{"formula": "Fe₉Co₂Pt", "sg": "P4/mmm", "case": "neutral point defect V_Fe (next to 4 Co and 10 Fe), 24-atom cell", "xc": "DFT-PBEsol", "density of states N(E) averaged over approximately EF ± 0.4 eV [states/eV per atom]": 0.878, "degree of spin polarisation around EF [%]": -24.57, "net spin magnetic moment per cell [μB]": 51.66, "highest spin magnetic moment among all atomic sites [μB]": 2.718}